First-principles data

DFT (PBEsol) gives Hf substituting for V in Ta2VO6 (P42/mnm) (1 in 4) (remark: not the ground state; doubtful: the moment doesn't fit the electron count, so bands are partly filled on this k-mesh) a theoretical occupied-unoccupied gap of 0.000 eV.

r2SCAN+rVV10 predicts that a Co substitutional on Sb in Sb2SnTe4 (R-3m, #166) (substituted fraction x = 1/8) has a theoretical occupied-unoccupied gap of 0.186 eV.